Calculated properties

* Y3ScIn2N6 (Pmmm): WC (remark: doubtful: it includes the strain energy of another functional's geometry) energy of mixing ΔE_mix (reference states: Sc2InN3 and Y2InN3, both in space group Pmmm) 25.71 meV atom⁻¹
* YSc3In2N6 (Pmmm): r²SCAN (remark: doubtful: it includes the strain energy of another functional's geometry) energy of mixing ΔE_mix (reference states: Sc2InN3 and Y2InN3, both in space group Pmmm) 30.23 meV atom⁻¹